Computed values

The (010) face of Ba<sub>4</sub>MnTaO<sub>8</sub> (barium manganese tantalum oxide) (space group Cmmm, orthorhombic) (top layer Ba<sub>2</sub>O<sub>2</sub>, then MnTaO<sub>4</sub>, from the bulk band edges) was studied in hybrid DFT (HSE06), where its conduction band minimum below the vacuum level equals 0.37 eV.